Calculated properties

W$_{2}$HfC$_{2}$ (space group R$\bar{3}$m) by MACE-MPA-0 (machine-learned potential) → elastic constant C44 147.3 GPa, Poisson's ratio (Hill average) 0.307, longitudinal speed of sound in a polycrystal 5.858 km/s, transverse speed of sound in a polycrystal 3.092 km/s, elastic Debye temperature 444.6 K
CoV$_{5}$Si$_{2}$ (space group P$\bar{4}$m2) by PET-OMat-S (machine-learned potential) → elastic constant C44 84.77 GPa, Poisson's ratio (Hill average) 0.282, longitudinal speed of sound in a polycrystal 7.225 km/s, transverse speed of sound in a polycrystal 3.980 km/s, elastic Debye temperature 568.1 K
PbTe (space group P63/mmc), started as NiAs type by GFN1-xTB (tight binding) → elastic constant C44 109.3 GPa, Poisson's ratio (Hill average) 0.315, longitudinal speed of sound in a polycrystal 3.998 km/s, transverse speed of sound in a polycrystal 2.079 km/s, elastic Debye temperature 222.6 K; vs experiment: PbTe (Fm-3m): Poisson's ratio = 0.26, Debye temperature = 128 K; PbTe (NaCl type, Fm-3m): transverse speed of sound = 1600 m/s; PbTe (rock-salt, Fm-3m): longitudinal speed of sound = 2910 m/s (ultrasonic)
face-centered cubic Al by DFT-PBEsol → elastic constant C44 34.02 GPa, Poisson's ratio (Hill average) 0.336, longitudinal speed of sound in a polycrystal 6.673 km/s, transverse speed of sound in a polycrystal 3.318 km/s, elastic Debye temperature 438.5 K; vs experiment: C44 = 28 GPa (fcc), Poisson's ratio = 0.34 (pure, soft), longitudinal speed of sound = 6.4 km/s (isotropic material), transverse speed of sound = 3.1 km/s (torsion wave in bar), Debye temperature = 420 K (cubic)
Co$_{2}$Mg$_{2}$Si (space group P4/mbm), cell parameters taken from Mg$_{2}$Co$_{2}$Ge by SevenNet-l3i5 (machine-learned potential) → elastic constant C44 39.32 GPa, Poisson's ratio (Hill average) 0.337, longitudinal speed of sound in a polycrystal 5.449 km/s, transverse speed of sound in a polycrystal 2.705 km/s, elastic Debye temperature 366.6 K
BeCs$_{4}$As$_{2}$ (space group R$\bar{3}$m) by SevenNet-0 (machine-learned potential) → elastic constant C44 4.70 GPa, Poisson's ratio (Hill average) 0.312, longitudinal speed of sound in a polycrystal 2.392 km/s, transverse speed of sound in a polycrystal 1.250 km/s, elastic Debye temperature 118.1 K
Al$_{4}$CuAg$_{3}$Te$_{8}$ (space group P$\bar{4}$) by PET-OMat-S+D3(BJ) (machine-learned potential) → elastic constant C44 22.53 GPa, Poisson's ratio (Hill average) 0.354, longitudinal speed of sound in a polycrystal 3.667 km/s, transverse speed of sound in a polycrystal 1.744 km/s, elastic Debye temperature 189.6 K
AlPdSr$_{2}$ (space group R3m) by PET-OMat-S (machine-learned potential) → elastic constant C44 8.08 GPa, Poisson's ratio (Hill average) 0.381, longitudinal speed of sound in a polycrystal 3.674 km/s, transverse speed of sound in a polycrystal 1.612 km/s, elastic Debye temperature 166.0 K
FeNi3 (space group I4/mmm) by SevenNet-l3i5 (machine-learned potential) → elastic constant C44 111.0 GPa, Poisson's ratio (Hill average) 0.304, longitudinal speed of sound in a polycrystal 5.412 km/s, transverse speed of sound in a polycrystal 2.872 km/s, elastic Debye temperature 430.2 K; vs experiment: FeNi3 (phase not stated): Debye temperature = 400 K (calorimetric, approximate value, specific heat)
Ag$_{3}$Na$_{3}$As$_{2}$ (space group R$\bar{3}$m) by MACE-MPA-0 (machine-learned potential) → elastic constant C44 9.36 GPa, Poisson's ratio (Hill average) 0.356, longitudinal speed of sound in a polycrystal 3.071 km/s, transverse speed of sound in a polycrystal 1.452 km/s, elastic Debye temperature 168.9 K
Mn$_{3}$CrV$_{4}$ (space group P4/mmm) by PET-OMat-S (machine-learned potential) → elastic constant C44 75.86 GPa, Poisson's ratio (Hill average) 0.302, longitudinal speed of sound in a polycrystal 6.973 km/s, transverse speed of sound in a polycrystal 3.713 km/s, elastic Debye temperature 539.7 K
AlNi$_{5}$Re (space group P4/mmm) by PET-OMat-S (machine-learned potential) → elastic constant C44 98.49 GPa, highest zone-centre vibration of the computed cell 398.3 cm⁻¹, Poisson's ratio (Hill average) 0.331, longitudinal speed of sound in a polycrystal 5.186 km/s, transverse speed of sound in a polycrystal 2.604 km/s, elastic Debye temperature 374.5 K
Hg$_{2}$Zn$_{2}$STe$_{3}$ (space group R3m) by Stillinger-Weber (force field) → elastic constant C44 17.56 GPa, Poisson's ratio (Hill average) 0.342, longitudinal speed of sound in a polycrystal 3.321 km/s, transverse speed of sound in a polycrystal 1.627 km/s, elastic Debye temperature 177.8 K
AlMo3 (space group Fm-3m) by vdW-DF3-opt2 → elastic constant C44 101.3 GPa, Poisson's ratio (Hill average) 0.369, longitudinal speed of sound in a polycrystal 5.998 km/s, transverse speed of sound in a polycrystal 2.733 km/s, elastic Debye temperature 369.3 K
wurtzite SiGe (space group P63mc) by MACE-MPA-0 (machine-learned potential) → elastic constant C44 41.86 GPa, Poisson's ratio (Hill average) 0.250, Vickers hardness (empirical estimate) 7.012 GPa, longitudinal speed of sound in a polycrystal 6.032 km/s, transverse speed of sound in a polycrystal 3.485 km/s, elastic Debye temperature 411.9 K
La$_{3}$Y$_{5}$Sb$_{8}$ (space group R$\bar{3}$m) by MACE-MPA-0 (machine-learned potential) → elastic constant C44 45.58 GPa, Poisson's ratio (Hill average) 0.249, longitudinal speed of sound in a polycrystal 4.074 km/s, transverse speed of sound in a polycrystal 2.356 km/s, elastic Debye temperature 245.4 K
Co$_{3}$Fe$_{7}$ (space group P3m1) by MEAM (force field) → elastic constant C44 53.13 GPa, Poisson's ratio (Hill average) 0.358, longitudinal speed of sound in a polycrystal 5.716 km/s, transverse speed of sound in a polycrystal 2.684 km/s, elastic Debye temperature 397.9 K
AlCu$_{2}$AgTe$_{4}$ (space group I$\bar{4}$2m) by MACE-MPA-0 (machine-learned potential) → elastic constant C44 14.55 GPa, Poisson's ratio (Hill average) 0.384
CdPbSTe (space group R3m) by MACE-MPA-0 (machine-learned potential) → elastic constant C44 16.33 GPa, Poisson's ratio (Hill average) 0.441, longitudinal speed of sound in a polycrystal 2.754 km/s, transverse speed of sound in a polycrystal 0.894 km/s, elastic Debye temperature 99.87 K
Ga$_{2}$In$_{2}$AsSb$_{3}$ (space group P3m1) by DFT (r2SCAN) → elastic constant C44 21.89 GPa, Poisson's ratio (Hill average) 0.275, Vickers hardness (empirical estimate) 3.893 GPa, longitudinal speed of sound in a polycrystal 3.887 km/s, transverse speed of sound in a polycrystal 2.164 km/s, elastic Debye temperature 229.6 K
CaIn2O4 (space group I4/mmm) by r²SCAN+D3(BJ) (remark: doubtful: the cell is unstable against strain in DFT) → elastic constant C44 12.02 GPa, Poisson's ratio (Hill average) 0.369
PdWZr$_{6}$ (space group I4/mmm) by SevenNet-0 (machine-learned potential) → elastic constant C44 5.88 GPa, Poisson's ratio (Hill average) 0.456, longitudinal speed of sound in a polycrystal 3.778 km/s, transverse speed of sound in a polycrystal 1.080 km/s, elastic Debye temperature 131.9 K
NbNi6Ge6 (space group P6/mmm) by MACE-MPA-0 (machine-learned potential) → elastic constant C44 60.36 GPa, Poisson's ratio (Hill average) 0.307, longitudinal speed of sound in a polycrystal 5.440 km/s, transverse speed of sound in a polycrystal 2.870 km/s, elastic Debye temperature 401.6 K
CoGeO$_{3}$ (space group R32) by SevenNet-l3i5 (machine-learned potential) → elastic constant C44 57.21 GPa, Poisson's ratio (Hill average) 0.355, longitudinal speed of sound in a polycrystal 6.713 km/s, transverse speed of sound in a polycrystal 3.179 km/s, elastic Debye temperature 492.5 K
IrAsF6 (space group R-3) by SevenNet-0 (machine-learned potential) → elastic constant C44 35.74 GPa, Poisson's ratio (Hill average) 0.224, longitudinal speed of sound in a polycrystal 3.179 km/s, transverse speed of sound in a polycrystal 1.896 km/s, elastic Debye temperature 257.7 K
NpSb$_{2}$ (space group P4/nmm) by PET-OMat-S (machine-learned potential) (remark: not the ground state) → elastic constant C44 23.12 GPa, Poisson's ratio (Hill average) 0.287, longitudinal speed of sound in a polycrystal 3.305 km/s, transverse speed of sound in a polycrystal 1.807 km/s, elastic Debye temperature 200.3 K
Nb$_{6}$C$_{3}$N (space group R3) by PET-MAD-S 1.6 (machine-learned potential) → elastic constant C44 130.0 GPa, Poisson's ratio (Hill average) 0.283, longitudinal speed of sound in a polycrystal 6.938 km/s, transverse speed of sound in a polycrystal 3.815 km/s, elastic Debye temperature 540.1 K
Tl$_{2}$TeO$_{2}$F$_{4}$ (space group I4/m) by DFT-PBEsol → elastic constant C44 -2.15 GPa
PtZr$_{2}$S$_{2}$Se$_{4}$ (space group P3m1) by rVV10 → elastic constant C44 12.19 GPa, Poisson's ratio (Hill average) 0.248
Li2CaMgF6 (space group R3) by SevenNet-l3i5 (machine-learned potential) → elastic constant C44 32.89 GPa, Poisson's ratio (Hill average) 0.248, longitudinal speed of sound in a polycrystal 5.805 km/s, transverse speed of sound in a polycrystal 3.362 km/s, elastic Debye temperature 490.1 K
Cu$_{2}$CaSe$_{2}$ (space group P$\bar{3}$m1) by SevenNet-0 (machine-learned potential) → elastic constant C44 5.74 GPa, Poisson's ratio (Hill average) 0.400, longitudinal speed of sound in a polycrystal 3.789 km/s, transverse speed of sound in a polycrystal 1.550 km/s, elastic Debye temperature 192.6 K
PdZnO2 (space group R-3m) by PET-OMat-S (machine-learned potential) → elastic constant C44 43.32 GPa, Poisson's ratio (Hill average) 0.332, longitudinal speed of sound in a polycrystal 5.331 km/s, transverse speed of sound in a polycrystal 2.674 km/s, elastic Debye temperature 390.4 K